1. zincblende InP: HSE06 (partly with r²SCAN force constants) + Boltzmann transport (3- and 4-phonon scattering) (remark: only informally compared with measurements) κL (300 K, isotopically pure) 72.5 W/m·K
2. wurtzite BeO (space group #186), indium-for-beryllium substitution, defect charge +1, conc. 1E20 cm-3, w/o free-carrier scattering, directional avg.: PBEsol (partly with r²SCAN force constants) + T-matrix and Boltzmann transport (remark: the same calculation in r2SCAN missed its lab check on dopants that give free carriers; from a small supercell, whose images affect the defect strongly) LTC at 300 K with the defect modelled solely by its mass difference ΔM 185 W/m·K
3. MgO (space group Fm-3m), Nb on Mg's site, charge +3, no free-carrier scattering: PBEsol (partly with r²SCAN force constants) + T-matrix and Boltzmann transport (remark: the same calculation in r2SCAN missed its lab check on dopants that give free carriers; the defect's scattering is probably a little low) κL at 300 K with 1 × 10¹⁷ defects/cm³ 54.2 W/m·K, phononic thermal conductivity at 300 K with 1 × 10¹⁸ defects per cubic centimeter 53.9 W/m·K, lattice thermal conductivity at 300 K for a defect concentration of 1 × 10¹⁹ cm⁻³ 51.0 W/m·K, lattice thermal conductivity at 300 K for a defect concentration of 1 × 10²⁰ cm⁻³ 36.5 W/m·K, lattice part of the thermal conductivity at 300 K with 1 × 10²¹ defects per cm³ 16.1 W/m·K
4. B3 AlSb, arsenic-for-antimony substitution, neutral charge state: PBEsol (partly with r²SCAN force constants) + T-matrix and Boltzmann transport (remark: the same calculation in r2SCAN missed its lab check) κL at 300 K with 1 × 10¹⁷ defects/cm³ 40.7 W/m·K, phononic thermal conductivity at 300 K with 1 × 10¹⁸ defects per cubic centimeter 40.6 W/m·K, lattice thermal conductivity at 300 K for a defect concentration of 1 × 10¹⁹ cm⁻³ 39.0 W/m·K, lattice thermal conductivity at 300 K for a defect concentration of 1 × 10²⁰ cm⁻³ 31.0 W/m·K, lattice part of the thermal conductivity at 300 K with 1 × 10²¹ defects per cm³ 15.9 W/m·K
5. diamond-cubic Ge (space group Fd-3m), Ru on Ge's site, neutral: PBEsol (partly with r²SCAN force constants) + T-matrix and Boltzmann transport (remark: the same calculation in r2SCAN missed its lab check; from a small supercell, whose images affect the defect strongly; the host's gap nearly or wholly closes in this functional; sensitive to a small gap between the defect's levels) κL at 300 K with 1 × 10¹⁷ defects/cm³ 49.9 W/m·K, phononic thermal conductivity at 300 K with 1 × 10¹⁸ defects per cubic centimeter 49.7 W/m·K, lattice thermal conductivity at 300 K for a defect concentration of 1 × 10¹⁹ cm⁻³ 47.7 W/m·K, lattice thermal conductivity at 300 K for a defect concentration of 1 × 10²⁰ cm⁻³ 38.1 W/m·K, lattice part of the thermal conductivity at 300 K with 1 × 10²¹ defects per cm³ 21.2 W/m·K
6. rutile SnO2, hydrogen at an interstitial site, defect charge +1, conc. 1E20 cm-3, w/o free-carrier scattering, directional avg.: r²SCAN + T-matrix and Boltzmann transport (remark: this method missed its lab check on dopants that give free carriers; the defect's scattering is probably a little low) phonon thermal conductivity at 300 K including only the defect's force-constant perturbation and not its mass 41.9 W/m·K
7. diamond (C), substitutional palladium impurity, 1 × 10^20 defects per cm^3, each with charge -1 and 3 unpaired electrons, no phonon scattering by free carriers: PBEsol (partly with r²SCAN force constants) + T-matrix and Boltzmann transport (remark: the same calculation in r2SCAN missed its lab check on dopants that give free carriers; leaves out scattering by the defect's spin or reorientation; from a small supercell, whose images affect the defect strongly) LTC at 300 K with the defect modelled solely by its mass difference ΔM 541 W/m·K, lattice thermal conductivity at 300 K with defect scattering from force-constant changes only 854 W/m·K
8. beta-Si3N4 (space group #176), arsenic at an interstitial site, q = +2, S = 1/2, no electron-phonon scattering, defect density 1e20 cm⁻³, orientational average: PBEsol (partly with r²SCAN force constants) + T-matrix and Boltzmann transport (remark: the same calculation in r2SCAN missed its lab check on dopants that give free carriers; the defect's scattering is probably a little low; leaves out scattering by the defect's spin or reorientation; this method makes the pure crystal's conductivity far too high; rough, as an atom is too loosely held to be harmonic) lattice contribution to thermal conductivity at 300 K including boundary scattering with Lb = 20 nm 19.4 W/m·K, lattice contribution to thermal conductivity at 300 K including boundary scattering with Lb = 100 nm 41.7 W/m·K, lattice contribution to thermal conductivity at 300 K including boundary scattering with Lb = 1000 nm 73.1 W/m·K
9. cubic GaSb, phosphorus-for-gallium substitution, neutral charge state, defect density 1×10²⁰ cm⁻³: r²SCAN + T-matrix and Boltzmann transport (remark: this method missed its lab check; rough, as its electronic state depends on the k-points) lattice contribution to thermal conductivity at 300 K including boundary scattering with Lb = 20 nm 3.34 W/m·K, lattice contribution to thermal conductivity at 300 K including boundary scattering with Lb = 100 nm 5.91 W/m·K, lattice contribution to thermal conductivity at 300 K including boundary scattering with Lb = 1000 nm 8.71 W/m·K
10. zincblende Ge0.5Si0.5 (space group #216), yttrium-for-silicon substitution, ordered supercell, defect charge +1, Y displaced from the lattice site after relaxation, defect density 1e20 cm^-3, excluding scattering by free carriers: r²SCAN + T-matrix and Boltzmann transport (remark: this method missed its lab check on dopants that give free carriers; rough, as its electronic state depends on the k-points; the real, disordered material conducts heat much less well; sensitive to a small gap between the defect's levels) lattice contribution to thermal conductivity at 300 K including boundary scattering with Lb = 20 nm 6.47 W/m·K, lattice contribution to thermal conductivity at 300 K including boundary scattering with Lb = 100 nm 11.3 W/m·K, lattice contribution to thermal conductivity at 300 K including boundary scattering with Lb = 1000 nm 17.0 W/m·K
11. alpha-Ga2O3 (space group R-3c), F on O's site, charge +1, no free-carrier scattering, averaged over directions: r²SCAN + T-matrix and Boltzmann transport (remark: this method missed its lab check on dopants that give free carriers; the defect's scattering is probably a little low) κL at 300 K with 1 × 10¹⁷ defects/cm³ 16.3 W/m·K, phononic thermal conductivity at 300 K with 1 × 10¹⁸ defects per cubic centimeter 16.3 W/m·K, lattice thermal conductivity at 300 K for a defect concentration of 1 × 10¹⁹ cm⁻³ 16.3 W/m·K, lattice thermal conductivity at 300 K for a defect concentration of 1 × 10²⁰ cm⁻³ 15.8 W/m·K, lattice part of the thermal conductivity at 300 K with 1 × 10²¹ defects per cm³ 13.0 W/m·K
12. c-Si, substitutional lithium impurity, 1 × 10^20 defects per cm^3, each with charge -1 and 2 unpaired electrons, no phonon scattering by free carriers: HSE06 (partly with r²SCAN force constants) + T-matrix and Boltzmann transport (remark: the same calculation in r2SCAN missed its lab check on dopants that give free carriers; leaves out scattering by the defect's spin or reorientation; rough, as its electronic state depends on the k-points; rough, as an atom is too loosely held to be harmonic) LTC at 300 K with the defect modelled solely by its mass difference ΔM 147 W/m·K, lattice thermal conductivity at 300 K with defect scattering from force-constant changes only 42.6 W/m·K
13. wurtzite GaN, boron-for-gallium substitution, charge state 0, orientational average: PBEsol (partly with r²SCAN force constants) + T-matrix and Boltzmann transport (remark: the same calculation in r2SCAN missed its lab check; from a small supercell, whose images affect the defect strongly) κL at 300 K with 1 × 10¹⁷ defects/cm³ 224 W/m·K, phononic thermal conductivity at 300 K with 1 × 10¹⁸ defects per cubic centimeter 222 W/m·K, lattice thermal conductivity at 300 K for a defect concentration of 1 × 10¹⁹ cm⁻³ 208 W/m·K, lattice thermal conductivity at 300 K for a defect concentration of 1 × 10²⁰ cm⁻³ 146 W/m·K, lattice part of the thermal conductivity at 300 K with 1 × 10²¹ defects per cm³ 63.5 W/m·K
14. wurtzite ZnO, vanadium-for-zinc substitution, defect charge +3, conc. 1E20 cm-3, w/o free-carrier scattering, directional avg.: PBEsol (partly with r²SCAN force constants) + T-matrix and Boltzmann transport (remark: the same calculation in r2SCAN missed its lab check on dopants that give free carriers; the defect's scattering is probably a little low) lattice contribution to thermal conductivity at 300 K including boundary scattering with Lb = 20 nm 7.03 W/m·K, lattice contribution to thermal conductivity at 300 K including boundary scattering with Lb = 100 nm 11.5 W/m·K, lattice contribution to thermal conductivity at 300 K including boundary scattering with Lb = 1000 nm 18.0 W/m·K
15. zincblende AlP, carbon-for-aluminum substitution, 1×10²⁰ cm⁻³ of defects in the +1 charge state, neglecting phonon-carrier scattering: HSE06 (partly with r²SCAN force constants) + T-matrix and Boltzmann transport (remark: the same calculation in r2SCAN missed its lab check on dopants that give free carriers; the defect's scattering is probably a little low) lattice thermal conductivity at 300 K with defect scattering from force-constant changes only 65.8 W/m·K
16. w-AlN, titanium-for-aluminum substitution, +1 charge state, excluding phonon scattering by free carriers, isotropic average: HSE06 (partly with r²SCAN force constants) + T-matrix and Boltzmann transport (remark: the same calculation in r2SCAN missed its lab check on dopants that give free carriers; the defect's scattering is probably a little low) κL at 300 K with 1 × 10¹⁷ defects/cm³ 340 W/m·K, phononic thermal conductivity at 300 K with 1 × 10¹⁸ defects per cubic centimeter 338 W/m·K, lattice thermal conductivity at 300 K for a defect concentration of 1 × 10¹⁹ cm⁻³ 319 W/m·K, lattice thermal conductivity at 300 K for a defect concentration of 1 × 10²⁰ cm⁻³ 229 W/m·K, lattice part of the thermal conductivity at 300 K with 1 × 10²¹ defects per cm³ 98.9 W/m·K
17. alpha-Al2O3 (space group R-3c), Mn on Al's site, charge +1, 3 unpaired electrons, no free-carrier scattering, 1e20 defects/cm³, averaged over directions: HSE06 (partly with r²SCAN force constants) + T-matrix and Boltzmann transport (remark: the same calculation in r2SCAN missed its lab check on dopants that give free carriers; the defect's scattering is probably a little low; leaves out scattering by the defect's spin or reorientation) lattice thermal conductivity at 300 K with defect scattering from force-constant changes only 35.9 W/m·K
18. ZnInGaO4 (space group #160), magnesium-for-gallium substitution, ordered cell, q = -1, no phonon-electron scattering, n_def = 1e20 cm⁻³, isotropic average: PBEsol (partly with r²SCAN force constants) + T-matrix and Boltzmann transport (remark: the same calculation in r2SCAN missed its lab check on dopants that give free carriers; the defect's scattering is probably a little low; the real, disordered material conducts heat much less well) lattice contribution to thermal conductivity at 300 K including boundary scattering with Lb = 20 nm 5.21 W/m·K, lattice contribution to thermal conductivity at 300 K including boundary scattering with Lb = 100 nm 9.34 W/m·K, lattice contribution to thermal conductivity at 300 K including boundary scattering with Lb = 1000 nm 15.9 W/m·K
19. 4H-SiC (space group P63mc), interstitial H, 4H polytype, charge -1, no free-carrier scattering, 1e20 defects/cm³: r²SCAN + T-matrix and Boltzmann transport (remark: this method missed its lab check on dopants that give free carriers; the defect's scattering is probably a little low) lattice thermal conductivity perpendicular to the c axis at 300 K 284 W/m·K, lattice thermal conductivity along the c axis at 300 K 248 W/m·K
20. wurtzite InN (space group P63mc), interstitial H, charge +1, no free-carrier scattering, 1e20 defects/cm³, averaged over directions: HSE06 (partly with r²SCAN force constants) + T-matrix and Boltzmann transport (remark: the same calculation in r2SCAN missed its lab check on dopants that give free carriers; the defect's scattering is probably a little low; from a small supercell, whose images affect the defect strongly; rough, as an atom is too loosely held to be harmonic) phonon thermal conductivity at 300 K including only the defect's force-constant perturbation and not its mass 68.8 W/m·K
21. cubic BAs (space group F-43m), Cr on B's site, charge +1, 2 unpaired electrons, no free-carrier scattering: r²SCAN + T-matrix and Boltzmann transport (remark: this method missed its lab check on dopants that give free carriers; leaves out scattering by the defect's spin or reorientation; rough, as it's largely extrapolated to long waves) lattice part of the thermal conductivity at 300 K with 1 × 10²¹ defects per cm³ 41.0 W/m·K
22. monoclinic ZrO2 (space group P21/c), Sn on Zr's site, neutral, 1e20 defects/cm³, axes a < b < c: HSE06 (partly with r²SCAN force constants) + T-matrix and Boltzmann transport (remark: the same calculation in r2SCAN missed its lab check; the host's anharmonic force constants fit less well than usual) lattice thermal conductivity along the a axis at 300 K 9.82 W/m·K, lattice thermal conductivity along the b axis at 300 K 11.8 W/m·K, lattice thermal conductivity perpendicular to the ab plane at 300 K 8.79 W/m·K
23. bixbyite In2O3 (space group #206), germanium-for-indium substitution, In position of site symmetry S6, defect charge +1, defect density 1E20/cm³, electron-phonon scattering not included: PBEsol (partly with r²SCAN force constants) + T-matrix and Boltzmann transport (remark: the same calculation in r2SCAN missed its lab check on dopants that give free carriers) LTC at 300 K with the defect modelled solely by its mass difference ΔM 12.6 W/m·K
24. BN (space group #216), phosphorus-for-boron substitution, neutral charge state, defect density 1×10²⁰ cm⁻³: PBEsol (partly with r²SCAN force constants) + T-matrix and Boltzmann transport (remark: the same calculation in r2SCAN missed its lab check; from a small supercell, whose images affect the defect strongly) LTC at 300 K with the defect modelled solely by its mass difference ΔM 517 W/m·K, lattice thermal conductivity at 300 K with defect scattering from force-constant changes only 426 W/m·K
25. zincblende GaAs (space group #216), molybdenum-for-gallium substitution, 1×10²⁰ cm⁻³ of defects in the -1 charge state, neglecting phonon-carrier scattering: r²SCAN + T-matrix and Boltzmann transport (remark: this method missed its lab check on dopants that give free carriers; the defect's scattering is probably a little low; the change in the bonds probably reaches beyond the atoms calculated) lattice thermal conductivity at 300 K with defect scattering from force-constant changes only 36.2 W/m·K
26. zincblende AlAs (space group #216), hydrogen-for-arsenic substitution, q = +2, H relaxed off-site, no electron–phonon scattering: PBEsol (partly with r²SCAN force constants) + T-matrix and Boltzmann transport (remark: the same calculation in r2SCAN missed its lab check on dopants that give free carriers; the defect's scattering is probably a little low) κL at 300 K with 1 × 10¹⁷ defects/cm³ 70.2 W/m·K, phononic thermal conductivity at 300 K with 1 × 10¹⁸ defects per cubic centimeter 67.1 W/m·K, lattice thermal conductivity at 300 K for a defect concentration of 1 × 10¹⁹ cm⁻³ 49.6 W/m·K, lattice thermal conductivity at 300 K for a defect concentration of 1 × 10²⁰ cm⁻³ 20.4 W/m·K, lattice part of the thermal conductivity at 300 K with 1 × 10²¹ defects per cm³ 6.50 W/m·K
27. zinc-blende GaP (space group F-43m), Na on Ga's site, charge -2, no free-carrier scattering, 1e20 defects/cm³: PBEsol (partly with r²SCAN force constants) + T-matrix and Boltzmann transport (remark: the same calculation in r2SCAN missed its lab check on dopants that give free carriers; the defect's scattering is probably a little low) lattice thermal conductivity at 300 K with defect scattering from force-constant changes only 29.7 W/m·K
28. rutile GeO2 (space group P42/mnm), N on O's site, neutral, 1 unpaired electron, 1e20 defects/cm³, averaged over directions: PBEsol (partly with r²SCAN force constants) + T-matrix and Boltzmann transport (remark: the same calculation in r2SCAN missed its lab check; leaves out scattering by the defect's spin or reorientation) LTC at 300 K with the defect modelled solely by its mass difference ΔM 44.9 W/m·K, lattice thermal conductivity at 300 K with defect scattering from force-constant changes only 43.4 W/m·K
29. cubic BP, silicon at an interstitial site, charge state +2, free-carrier scattering neglected: HSE06 (partly with r²SCAN force constants) + T-matrix and Boltzmann transport (remark: the same calculation in r2SCAN missed its lab check on dopants that give free carriers; from a small supercell, whose images affect the defect strongly; the force constants are rough) κL at 300 K with 1 × 10¹⁷ defects/cm³ 533 W/m·K, phononic thermal conductivity at 300 K with 1 × 10¹⁸ defects per cubic centimeter 511 W/m·K, lattice thermal conductivity at 300 K for a defect concentration of 1 × 10¹⁹ cm⁻³ 402 W/m·K, lattice thermal conductivity at 300 K for a defect concentration of 1 × 10²⁰ cm⁻³ 208 W/m·K, lattice part of the thermal conductivity at 300 K with 1 × 10²¹ defects per cm³ 83.4 W/m·K